HfZrO4 (No. 7), Ga-for-Hf substitution, -1 charge state, polar o-phase, Hf and Zr ordered on alternate (001) planes by r2SCAN meta-GGA (remark: such values missed their lab check) → initial-state O 1s binding-energy shift from the perfect crystal (one atom 1.9 Å from the defect's centre) -0.12 eV, initial-state O 1s binding-energy shift from the perfect crystal (mean over 2 atoms 2.0 Å from the defect's centre) -0.18 eV, initial-state O 1s binding-energy shift from the perfect crystal (one atom 2.1 Å from the defect's centre, the lower in value of 2 sorts there) -0.32 eV, initial-state O 1s binding-energy shift from the perfect crystal (one atom 2.1 Å from the defect's centre, the higher in value of 2 sorts there) -0.23 eV, initial-state O 1s binding-energy shift from the perfect crystal (one atom 2.3 Å from the defect's centre) -0.34 eV, initial-state O 1s binding-energy shift from the perfect crystal (one atom 2.7 Å from the defect's centre) -0.63 eV
bixbyite In2O3 (No. 206), O self-interstitial complexed with the O self-interstitial, charge state 0 by r2SCAN meta-GGA (remark: such values missed their lab check) → initial-state O 1s binding-energy shift from the perfect crystal (one atom 3.2 Å from the defect's centre) -0.08 eV, initial-state O 1s binding-energy shift from the perfect crystal (one atom 3.6 Å from the defect's centre, the lower in value of 2 sorts there) -0.03 eV, initial-state O 1s binding-energy shift from the perfect crystal (one atom 3.6 Å from the defect's centre, the higher in value of 2 sorts there) 0.20 eV, initial-state O 1s binding-energy shift from the perfect crystal (one atom 3.7 Å from the defect's centre, the lower in value of 2 sorts there) 0.01 eV, initial-state O 1s binding-energy shift from the perfect crystal (one atom 3.7 Å from the defect's centre, the higher in value of 2 sorts there) 0.22 eV, initial-state O 1s binding-energy shift from the perfect crystal (one atom 4.0 Å from the defect's centre, the lower in value of 2 sorts there) -0.11 eV
m-HfO2, C-for-O substitution complexed with a Sn-for-Hf substitution, -2 charge state, on the oxygen site with 4 hafnium neighbors between 2.14 and 2.25 Å by r2SCAN meta-GGA (remark: such values missed their lab check) → initial-state O 1s binding-energy shift from the perfect crystal (one atom 3.2 Å from the defect's centre) -0.37 eV, initial-state O 1s binding-energy shift from the perfect crystal (one atom 3.3 Å from the defect's centre) -0.45 eV, initial-state O 1s binding-energy shift from the perfect crystal (one atom 3.4 Å from the defect's centre) -0.61 eV, initial-state O 1s binding-energy shift from the perfect crystal (one atom 3.5 Å from the defect's centre) -0.49 eV, initial-state O 1s binding-energy shift from the perfect crystal (one atom 3.7 Å from the defect's centre) -0.45 eV, initial-state O 1s binding-energy shift from the perfect crystal (one atom 5.0 Å from the defect's centre) -0.58 eV
alpha-quartz SiO2 (P3221), As on Si's site next to Ge on Si's site, charge +1 by r2SCAN meta-GGA (remark: such values missed their lab check) → initial-state O 1s binding-energy shift from the perfect crystal (one atom 2.9 Å from the defect's centre, the higher in value of 2 sorts there) 2.46 eV, initial-state Si 2p binding-energy shift from the perfect crystal (one atom 3.5 Å from the defect's centre, the lower in value of 2 sorts there) 0.72 eV, initial-state Si 2p binding-energy shift from the perfect crystal (one atom 3.5 Å from the defect's centre, the higher in value of 2 sorts there) 1.22 eV, initial-state Si 2p binding-energy shift from the perfect crystal (one atom 3.8 Å from the defect's centre) 0.71 eV, initial-state Si 2p binding-energy shift from the perfect crystal (one atom 3.9 Å from the defect's centre) 1.20 eV, initial-state Si 2p binding-energy shift from the perfect crystal (one atom 4.2 Å from the defect's centre) 1.20 eV
alpha-Al2O3 (No. 167), Ga-for-Al substitution complexed with an O vacancy, charge state 0 by r2SCAN meta-GGA (remark: such values missed their lab check) → initial-state O 1s binding-energy shift from the perfect crystal (one atom 3.1 Å from the defect's centre, the higher in value of 2 sorts there) 0.39 eV, initial-state O 1s binding-energy shift from the perfect crystal (one atom 3.2 Å from the defect's centre) -0.89 eV, initial-state O 1s binding-energy shift from the perfect crystal (one atom 3.4 Å from the defect's centre) 0.13 eV
wurtzite ZnO (P63mc), Ag on Zn's site next to S on O's site, charge +3 by r2SCAN meta-GGA (remark: such values missed their lab check) → initial-state O 1s binding-energy shift from the perfect crystal (one atom 2.2 Å from the defect's centre) 3.07 eV, initial-state O 1s binding-energy shift from the perfect crystal (one atom 2.3 Å from the defect's centre) 2.94 eV, initial-state O 1s binding-energy shift from the perfect crystal (one atom 2.7 Å from the defect's centre) 0.36 eV, initial-state O 1s binding-energy shift from the perfect crystal (one atom 3.1 Å from the defect's centre) 1.40 eV, initial-state O 1s binding-energy shift from the perfect crystal (one atom 3.4 Å from the defect's centre) 1.56 eV, initial-state O 1s binding-energy shift from the perfect crystal (one atom 3.9 Å from the defect's centre) 1.29 eV
β-Ga2O3, C-for-O substitution complexed with H in an interstitial position, +1 charge state, on the oxygen site with 3 gallium neighbors between 1.84 and 1.94 Å by r2SCAN meta-GGA (remark: such values missed their lab check) → initial-state O 1s binding-energy shift from the perfect crystal (one atom 1.7 Å from the defect's centre) 1.68 eV, initial-state O 1s binding-energy shift from the perfect crystal (one atom 2.0 Å from the defect's centre) 2.45 eV, initial-state O 1s binding-energy shift from the perfect crystal (one atom 2.2 Å from the defect's centre) 0.12 eV, initial-state O 1s binding-energy shift from the perfect crystal (one atom 2.3 Å from the defect's centre) 1.08 eV, initial-state O 1s binding-energy shift from the perfect crystal (mean over 2 atoms 3.7 Å from the defect's centre) 0.34 eV, initial-state O 1s binding-energy shift from the perfect crystal (one atom 4.0 Å from the defect's centre) 0.59 eV
MgO, Cl-for-O substitution, charge state +1 by r2SCAN meta-GGA (remark: such values missed their lab check) → initial-state O 1s binding-energy shift from the perfect crystal (mean over 9 atoms 3.0 Å from the defect's centre) 0.47 eV, initial-state O 1s binding-energy shift from the perfect crystal (mean over 2 atoms 4.3 Å from the defect's centre) 0.48 eV
InGaZnO4 (P2/m), Mg on Zn's site next to interstitial O, Ga and Zn ordered in rows, charge +2 by r2SCAN meta-GGA (remark: such values missed their lab check) → initial-state O 1s binding-energy shift from the perfect crystal (one atom 1.2 Å from the defect's centre) 5.48 eV, initial-state O 1s binding-energy shift from the perfect crystal (one atom 1.3 Å from the defect's centre, the lower in value of 2 sorts there) 3.17 eV, initial-state O 1s binding-energy shift from the perfect crystal (one atom 1.3 Å from the defect's centre, the higher in value of 2 sorts there) 3.51 eV, initial-state O 1s binding-energy shift from the perfect crystal (one atom 2.3 Å from the defect's centre) 0.36 eV, initial-state O 1s binding-energy shift from the perfect crystal (one atom 2.7 Å from the defect's centre) 0.34 eV, initial-state O 1s binding-energy shift from the perfect crystal (one atom 2.9 Å from the defect's centre) 0.98 eV
rutile GeO2, Si-for-Ge substitution complexed with an O vacancy, charge state +2 by r2SCAN meta-GGA (remark: such values missed their lab check) → initial-state O 1s binding-energy shift from the perfect crystal (one atom 3.3 Å from the defect's centre, the higher in value of 2 sorts there) 1.30 eV, initial-state O 1s binding-energy shift from the perfect crystal (mean over 2 atoms 4.6 Å from the defect's centre) 0.87 eV
monoclinic ZrO2 (P21/c), F on O's site next to Ge on Zr's site, charge -1, on the O site with 3 Zr at 2.05 to 2.16 Å by r2SCAN meta-GGA (remark: such values missed their lab check) → initial-state O 1s binding-energy shift from the perfect crystal (one atom 2.2 Å from the defect's centre) -0.13 eV, initial-state O 1s binding-energy shift from the perfect crystal (one atom 2.3 Å from the defect's centre) -0.02 eV, initial-state O 1s binding-energy shift from the perfect crystal (one atom 2.5 Å from the defect's centre) -0.62 eV, initial-state O 1s binding-energy shift from the perfect crystal (one atom 2.9 Å from the defect's centre) -0.65 eV, initial-state O 1s binding-energy shift from the perfect crystal (one atom 3.0 Å from the defect's centre) -0.52 eV, initial-state O 1s binding-energy shift from the perfect crystal (one atom 3.2 Å from the defect's centre, the lower in value of 2 sorts there) -0.12 eV